Task: estimate the r2SCAN-D4/SMD//B3LYP-D4 with 12 explicit outer waters result for the ionization equilibrium [MnCl(H<sub>2</sub>O)<sub>5</sub>]⁺ ⇌ H⁺ + [MnCl(OH)(H<sub>2</sub>O)<sub>4</sub>] in aqueous media (remark: the same calculation in ωB97M-V/SMD missed its lab check; the method's mean absolute error on like measurements is 2.6 log units).
Answer: acid dissociation constant (pKa) at 25 °C 7.4

Task: estimate the LC-ωPBE-D3(BJ)/SMD//B3LYP-D4 with no outer waters and a literature proton hydration energy result for the ionization equilibrium [Ru(C<sub>2</sub>H<sub>6</sub>O<sub>7</sub>P<sub>2</sub>)(H<sub>2</sub>O)<sub>4</sub>]⁺ ⇌ H⁺ + [Ru(C<sub>2</sub>H<sub>5</sub>O<sub>7</sub>P<sub>2</sub>)(H<sub>2</sub>O)<sub>4</sub>] in aqueous media (ligand, in any protonation state: 1-hydroxyethane-1,1-diphosphonate) (remark: the same calculation in ωB97M-V/SMD missed its lab check; the method's mean absolute error on like measurements is 4.1 log units).
Answer: acid dissociation constant (pKa) at 25 °C 1.5

Q: What does PBE0-D3(BJ)/SMD//B3LYP-D4 with 12 explicit outer waters give for the acid–base equilibrium [Al(HSO<sub>4</sub>)(H<sub>2</sub>O)<sub>5</sub>]²⁺ ⇌ H⁺ + [Al(SO<sub>4</sub>)(H<sub>2</sub>O)<sub>5</sub>]⁺ in aqueous medium (ligand, in any protonation state: sulfate) (remark: the same calculation in ωB97M-V/SMD missed its lab check; the method's mean absolute error on like measurements is 2.2 log units; a species often fell apart among outer waters)?
A: The acid dissociation constant (pKa) at 25 °C is -4.4.

Q: What does ωB97M-V/SMD//B3LYP-D4 with 12 explicit outer waters give for the dissociation of aqueous [HfCl<sub>2</sub>(OH)<sub>2</sub>(H<sub>2</sub>O)<sub>2</sub>] into H⁺ and [HfCl<sub>2</sub>(OH)<sub>3</sub>(H<sub>2</sub>O)]⁻ (remark: this method missed its lab check; the method's mean absolute error on like measurements is 1.6 log units)?
A: The acid dissociation constant (pKa) at 25 °C is 3.9 and the standard reaction free energy ΔG° at 25 °C is 22.2 kJ/mol.

Q: What does r2SCAN-D4/SMD//B3LYP-D4 with no outer waters and a literature proton hydration energy give for the aqueous equilibrium [CoCl4(H2O)2]⁻ ⇌ [CoCl4(OH)]²⁻ + H2O + H⁺ (remark: the same calculation in ωB97M-V/SMD missed its lab check; the method's mean absolute error on like measurements is 4.0 log units; a closed shell was kept, though an open one is lower; a structure keeps a stray imaginary mode)?
A: The acid dissociation constant (pKa) at 25 °C is 5.1.

Task: estimate the PBE0-D3(BJ)/SMD//B3LYP-D4 with no outer waters and a literature proton hydration energy result for the acid dissociation [Cu(OH)(H2O)] ⇌ [Cu(OH)2]⁻ + H⁺ in water (remark: the same calculation in ωB97M-V/SMD missed its lab check; the method's mean absolute error on like measurements is 4.1 log units).
Answer: acid dissociation constant (pKa) at 25 °C 11.0

Task: estimate the ωB97M-V/C-PCM//B3LYP-D4 with no outer waters and a literature proton hydration energy result for the loss of H⁺ and H<sub>2</sub>O from [Ba(NH<sub>3</sub>)(H<sub>2</sub>O)<sub>8</sub>]²⁺ to give [Ba(NH<sub>3</sub>)(OH)(H<sub>2</sub>O)<sub>6</sub>]⁺ in aqueous solution (remark: the same calculation in ωB97M-V/SMD missed its lab check).
Answer: acid dissociation constant (pKa) at 25 °C 13.9

Q: What does ωB97M-V/C-PCM//B3LYP-D4 with no outer waters and a literature proton hydration energy give for the aqueous equilibrium [CrO2(O2)(H2O)] ⇌ [CrO2(O2)(OH)]⁻ + H⁺ (ligand, in any protonation state: peroxide) (remark: the same calculation in ωB97M-V/SMD missed its lab check)?
A: The acid dissociation constant (pKa) at 25 °C is -5.3.

Task: estimate the DLPNO-CCSD(T)/CBS//B3LYP-D4 plus ωB97M-V/SMD solvation with no outer waters and a literature proton hydration energy result for the dissociation of [Cd(OH)<sub>3</sub>(H<sub>2</sub>O)]⁻ into [Cd(OH)<sub>4</sub>]²⁻ and H⁺ in water (remark: the same calculation in ωB97M-V/SMD missed its lab check; the method's mean absolute error on like measurements is 4.4 log units; a structure keeps a stray imaginary mode).
Answer: acid dissociation constant (pKa) at 25 °C 18.7

Q: What does r2SCAN-D4/SMD//B3LYP-D4 with no outer waters and a literature proton hydration energy give for the dissociation of aqueous [Ni(C<sub>3</sub>H<sub>2</sub>O<sub>4</sub>)(H<sub>2</sub>O)<sub>4</sub>] into H⁺ and [Ni(C<sub>3</sub>H<sub>2</sub>O<sub>4</sub>)(OH)(H<sub>2</sub>O)<sub>3</sub>]⁻ (ligand, in any protonation state: malonate) (remark: the same calculation in ωB97M-V/SMD missed its lab check; the method's mean absolute error on like measurements is 4.0 log units)?
A: The acid dissociation constant (pKa) at 25 °C is 13.7.

Q: What does ωB97M-V/C-PCM//B3LYP-D4 with no outer waters and a literature proton hydration energy give for the dissociation of [VF<sub>5</sub>(OH)]⁻ into [VOF<sub>5</sub>]²⁻ and H⁺ in water (remark: the same calculation in ωB97M-V/SMD missed its lab check)?
A: The acid dissociation constant (pKa) at 25 °C is -10.4.

Task: estimate the DLPNO-CCSD(T)/CBS//B3LYP-D4 plus ωB97M-V/SMD solvation with no outer waters and a literature proton hydration energy result for the ionization equilibrium [Pt(OH)(H<sub>2</sub>O)<sub>3</sub>]⁺ ⇌ H⁺ + [Pt(OH)<sub>2</sub>(H<sub>2</sub>O)<sub>2</sub>] in aqueous media (remark: the same calculation in ωB97M-V/SMD missed its lab check; the method's mean absolute error on like measurements is 4.4 log units).
Answer: acid dissociation constant (pKa) at 25 °C 2.6

Task: estimate the PBE0-D3(BJ)/SMD//B3LYP-D4 with 12 explicit outer waters result for the loss of H⁺ from the monoanion C<sub>3</sub>H<sub>6</sub>NO<sub>3</sub>⁻ to form the dianion C<sub>3</sub>H<sub>5</sub>NO<sub>3</sub>²⁻ in water (ligand, in any protonation state: L-serinate) (remark: the method's mean absolute error on like measurements is 1.6 log units).
Answer: acid dissociation constant (pKa) at 25 °C 13.9

Q: What does r2SCAN-D4/SMD//B3LYP-D4 with no outer waters and a literature proton hydration energy give for the dissociation of [VO(O<sub>2</sub>)(OH)<sub>2</sub>]⁻ into [VO<sub>2</sub>(O<sub>2</sub>)(OH)]²⁻ and H⁺ in water (ligand, in any protonation state: peroxide) (remark: the same calculation in ωB97M-V/SMD missed its lab check; the method's mean absolute error on like measurements is 4.0 log units)?
A: The acid dissociation constant (pKa) at 25 °C is 11.9.

Task: estimate the PBE0-D3(BJ)/SMD//B3LYP-D4 with no outer waters and a literature proton hydration energy result for the acid–base equilibrium [Fe(CH<sub>3</sub>N<sub>5</sub>)(OH)(H<sub>2</sub>O)<sub>4</sub>]²⁺ ⇌ H⁺ + [Fe(CH<sub>3</sub>N<sub>5</sub>)(OH)<sub>2</sub>(H<sub>2</sub>O)<sub>3</sub>]⁺ in aqueous medium (ligand, in any protonation state: 5-aminotetrazolate) (remark: the same calculation in ωB97M-V/SMD missed its lab check; the method's mean absolute error on like measurements is 4.1 log units).
Answer: acid dissociation constant (pKa) at 25 °C 1.9

Q: What does r2SCAN-D4/SMD//B3LYP-D4 with no outer waters and a literature proton hydration energy give for the protolytic equilibrium [Ce(SO<sub>4</sub>)<sub>2</sub>(H<sub>2</sub>O)<sub>5</sub>] ⇌ H⁺ + [Ce(SO<sub>4</sub>)<sub>2</sub>(OH)(H<sub>2</sub>O)<sub>3</sub>]⁻ + H<sub>2</sub>O in aqueous medium (ligand, in any protonation state: sulfate) (remark: the same calculation in ωB97M-V/SMD missed its lab check; the method's mean absolute error on like measurements is 4.0 log units)?
A: The acid dissociation constant (pKa) at 25 °C is 0.0.

Q: What does ωB97M-V/C-PCM//B3LYP-D4 with no outer waters and a literature proton hydration energy give for the ionization equilibrium [Al(C<sub>6</sub>H<sub>4</sub>O<sub>2</sub>)(H<sub>2</sub>O)<sub>4</sub>]⁺ ⇌ H⁺ + [Al(C<sub>6</sub>H<sub>4</sub>O<sub>2</sub>)(OH)(H<sub>2</sub>O)<sub>3</sub>] in aqueous media (ligand, in any protonation state: catecholate) (remark: the same calculation in ωB97M-V/SMD missed its lab check)?
A: The acid dissociation constant (pKa) at 25 °C is -1.3.

Q: What does PBE0-D3(BJ)/SMD//B3LYP-D4 with no outer waters and a literature proton hydration energy give for the acid–base equilibrium [Ga(NO<sub>3</sub>)(H<sub>2</sub>O)<sub>5</sub>]²⁺ ⇌ H⁺ + [Ga(NO<sub>3</sub>)(OH)(H<sub>2</sub>O)<sub>4</sub>]⁺ in aqueous medium (ligand, in any protonation state: nitrate) (remark: the same calculation in ωB97M-V/SMD missed its lab check; the method's mean absolute error on like measurements is 4.1 log units)?
A: The acid dissociation constant (pKa) at 25 °C is -0.9.

Task: estimate the ωB97M-V/SMD//B3LYP-D4 with 12 explicit outer waters plus a DLPNO-CCSD(T) correction found without them result for the ionization of neutral VOF<sub>2</sub>(OH)(H<sub>2</sub>O)<sub>2</sub> in water yielding the VO<sub>2</sub>F<sub>2</sub>⁻ anion, H⁺ and 2 H<sub>2</sub>O (remark: the same calculation in ωB97M-V/SMD missed its lab check; the method's mean absolute error on like measurements is 1.9 log units; a species may have a lower form; a large T1 diagnostic).
Answer: acid dissociation constant (pKa) at 25 °C -0.6

Q: What does r2SCAN-D4/SMD//B3LYP-D4 with 12 explicit outer waters give for the dissociation of [TeOF<sub>3</sub>(OH)<sub>2</sub>]⁻ into [TeO<sub>2</sub>F<sub>3</sub>(OH)]²⁻ and H⁺ in water (remark: the same calculation in ωB97M-V/SMD missed its lab check; the method's mean absolute error on like measurements is 2.6 log units)?
A: The acid dissociation constant (pKa) at 25 °C is 6.2.

Q: What does ωB97M-V/SMD//B3LYP-D4 with 12 explicit outer waters give for the reaction [Ru(C<sub>2</sub>H<sub>7</sub>NO)(H<sub>2</sub>O)<sub>4</sub>]³⁺ ⇌ [Ru(C<sub>2</sub>H<sub>6</sub>NO)(H<sub>2</sub>O)<sub>4</sub>]²⁺ + H⁺ in aqueous solution (ligand, in any protonation state: ethanolamine) (remark: this method missed its lab check; the method's mean absolute error on like measurements is 1.6 log units)?
A: The acid dissociation constant (pKa) at 25 °C is -0.8 and the standard reaction free energy ΔG° at 25 °C is -4.3 kJ/mol.

Q: What does PBE0-D3(BJ)/SMD//B3LYP-D4 with no outer waters and a literature proton hydration energy give for the dissociation of [Cu(C<sub>2</sub>O<sub>4</sub>)(H<sub>2</sub>O)]⁻ into [Cu(C<sub>2</sub>O<sub>4</sub>)(OH)]²⁻ and H⁺ in water (ligand, in any protonation state: oxalate) (remark: the same calculation in ωB97M-V/SMD missed its lab check; the method's mean absolute error on like measurements is 4.1 log units)?
A: The acid dissociation constant (pKa) at 25 °C is 12.1.

Task: estimate the r2SCAN-D4/SMD//B3LYP-D4 with no outer waters and a literature proton hydration energy result for the aqueous equilibrium [Cr(C6H5N3)(H2O)5]³⁺ ⇌ [Cr(C6H5N3)(OH)(H2O)4]²⁺ + H⁺ (ligand, in any protonation state: benzotriazole) (remark: the same calculation in ωB97M-V/SMD missed its lab check; the method's mean absolute error on like measurements is 4.0 log units).
Answer: acid dissociation constant (pKa) at 25 °C -4.5

Task: estimate the PBE0-D3(BJ)/SMD//B3LYP-D4 with 12 explicit outer waters result for the acid–base equilibrium [Cd(NH<sub>2</sub>OH)(H<sub>2</sub>O)<sub>5</sub>]²⁺ ⇌ H⁺ + [Cd(NH<sub>2</sub>OH)(OH)(H<sub>2</sub>O)<sub>4</sub>]⁺ in aqueous medium (ligand, in any protonation state: hydroxylamine) (remark: the same calculation in ωB97M-V/SMD missed its lab check; the method's mean absolute error on like measurements is 2.2 log units).
Answer: acid dissociation constant (pKa) at 25 °C 6.8

Q: What does ωB97M-V/SMD//B3LYP-D4 with no outer waters and a literature proton hydration energy give for the acid dissociation [Ga(OH)<sub>2</sub>(H<sub>2</sub>O)<sub>4</sub>]⁺(aq) ⇌ [Ga(OH)<sub>3</sub>(H<sub>2</sub>O)<sub>2</sub>](aq) + H<sub>2</sub>O + H⁺(aq) (remark: this method missed its lab check; the method's mean absolute error on like measurements is 4.1 log units)?
A: The acid dissociation constant (pKa) at 25 °C is -0.5 and the standard reaction free energy ΔG° at 25 °C is -2.6 kJ/mol.

Task: estimate the ωB97M-V/C-PCM//B3LYP-D4 with no outer waters and a literature proton hydration energy result for the ionization equilibrium [Ni(C<sub>6</sub>H<sub>5</sub>O<sub>2</sub>)(H<sub>2</sub>O)<sub>4</sub>]⁺ ⇌ H⁺ + [Ni(C<sub>6</sub>H<sub>4</sub>O<sub>2</sub>)(H<sub>2</sub>O)<sub>4</sub>] in aqueous media (ligand, in any protonation state: catecholate) (remark: the same calculation in ωB97M-V/SMD missed its lab check; a structure keeps a stray imaginary mode).
Answer: acid dissociation constant (pKa) at 25 °C 5.4

Q: What does ωB97M-V/SMD//B3LYP-D4 with 12 explicit outer waters plus a DLPNO-CCSD(T) correction found without them give for the ionization equilibrium [Au(NH<sub>3</sub>)(H<sub>2</sub>O)]⁺ ⇌ H⁺ + [Au(NH<sub>3</sub>)(OH)] in aqueous media (remark: the same calculation in ωB97M-V/SMD missed its lab check; the method's mean absolute error on like measurements is 1.9 log units; a structure keeps a stray imaginary mode)?
A: The acid dissociation constant (pKa) at 25 °C is 1.4.

Q: What does ωB97M-V/SMD//B3LYP-D4 with no outer waters and a literature proton hydration energy give for the aqueous equilibrium [TaOF3(OH)(H2O)]⁻ ⇌ [TaOF3(OH)2]²⁻ + H⁺ (remark: this method missed its lab check; the method's mean absolute error on like measurements is 4.1 log units)?
A: The acid dissociation constant (pKa) at 25 °C is 8.7 and the standard reaction free energy ΔG° at 25 °C is 49.6 kJ/mol.

Task: estimate the DLPNO-CCSD(T)/CBS//B3LYP-D4 plus ωB97M-V/SMD solvation with no outer waters and a literature proton hydration energy result for the ionization equilibrium [Ru(OH)(H<sub>2</sub>O)<sub>5</sub>]⁺ ⇌ H⁺ + [Ru(OH)<sub>2</sub>(H<sub>2</sub>O)<sub>4</sub>] in aqueous media (remark: the same calculation in ωB97M-V/SMD missed its lab check; the method's mean absolute error on like measurements is 4.4 log units).
Answer: acid dissociation constant (pKa) at 25 °C 15.3

Q: What does LC-ωPBE-D3(BJ)/SMD//B3LYP-D4 with no outer waters and a literature proton hydration energy give for the aqueous equilibrium [MoO2(C4H5O6)(OH)(H2O)] ⇌ [MoO2(C4H4O6)(OH)(H2O)]⁻ + H⁺ (ligand, in any protonation state: L-tartrate) (remark: the same calculation in ωB97M-V/SMD missed its lab check; the method's mean absolute error on like measurements is 4.1 log units)?
A: The acid dissociation constant (pKa) at 25 °C is -0.3.

Task: estimate the DLPNO-CCSD(T)/CBS//B3LYP-D4 plus ωB97M-V/SMD solvation with no outer waters and a literature proton hydration energy result for the acid dissociation equilibrium C<sub>6</sub>H<sub>5</sub>NO<sub>2</sub> ⇌ H⁺ + C<sub>6</sub>H<sub>4</sub>NO<sub>2</sub>⁻ in aqueous solution (ligand, in any protonation state: picolinate) (remark: the same calculation in ωB97M-V/SMD missed its lab check; the method's mean absolute error on like measurements is 3.2 log units).
Answer: acid dissociation constant (pKa) at 25 °C 7.5

Task: estimate the PBE0-D3(BJ)/SMD//B3LYP-D4 with no outer waters and a literature proton hydration energy result for the acid–base equilibrium [In(CH<sub>3</sub>N<sub>5</sub>)(OH)(H<sub>2</sub>O)<sub>4</sub>]²⁺ ⇌ H⁺ + [In(CH<sub>3</sub>N<sub>5</sub>)(OH)<sub>2</sub>(H<sub>2</sub>O)<sub>3</sub>]⁺ in aqueous medium (ligand, in any protonation state: 5-aminotetrazolate) (remark: the same calculation in ωB97M-V/SMD missed its lab check; the method's mean absolute error on like measurements is 4.1 log units).
Answer: acid dissociation constant (pKa) at 25 °C 5.2